Calculated properties

compound  space group  system  functional  remark  result  experiment
vanadium pentasulfide (V2S5)  Pmmn  -  MVS  -  median photon energy hν for optical transitions 2.883 eV  -
HfPtGe  Pnma  -  HSE06  -  volume 16.8 Å^3/atom  -
Nb4Ta3Mo2  P-3m1  at 2 GPa  PET-OMat-S (machine-learned potential)  -  volume 17.5 Å^3/atom  -
Cr3Au5  Cmmm  -  GAM  not the ground state  net spin moment 1.64 Bohr magnetons per atom  -
L12 FePt3  -  -0.8% biaxial strain in the (001) plane  PBEsol  not the ground state  net spin moment 1.06 Bohr magnetons per atom  unstrained FePt3 (disordered, Fm-3m): saturation moment per atom 1 μB (disordered by plastic deformation, 24.9 at.% Fe)
AlBN2  P-4m2  +3% biaxial strain in the (110) plane  GLLB-SC  -  electron band mass 0.45 m_e  -
CdFeIr2  Fm-3m  -  PET-OMat-S (machine-learned potential)  -  Voigt–Reuss–Hill shear modulus 55.50 GPa; modulus of elasticity (Hill average) 152.3 GPa; elastic stiffness coefficient c11 230.3 GPa; elastic stiffness coefficient c12 181.5 GPa; elastic stiffness coefficient c44 95.32 GPa; isotropic Poisson ratio (VRH) 0.372  -
Pt6CuSb  P4/mmm  P4/mmm order with 67% unlike pairs  PBEsol  -  theoretical Eg 0.00 eV  -
FeCoGa  P63/mmc  -  PBEsol  -  DOS within ~0.2 eV of EF 0.748 states/eV per atom; spin polarization near the Fermi level -41.78 %; maximum site-projected spin moment 2.395 μB  -
Ag2As2SeS5  Cm  at 3 GPa  HSE06  -  DOS within ~0.2 eV of EF 0.302 states/eV per atom  -
Hf5Pd3  P4/mmm  -  PET-OMat-S (machine-learned potential)  -  ΔEf -0.55 eV per atom  -
MgRuGa  Cmcm  -  r2SCAN  -  volume 15.6 Å^3/atom  -